First-principles data

compound, system, method, remark, ⁶⁹Ga quadrupole coupling constant [MHz], spin density integrated over the atom's Voronoi cell [electrons]
GaN (gallium nitride), "complex of P on the N site and the Be interstitial, charge +1, spin 1/2, about Cs symmetry, nucleus: Ga with 4 N at 1.93 to 1.94 Å, 4.57 Å from the atom with the most spin", PBEsol on HSE06 geometries, this charge is never the stable one, -4.72, 0.009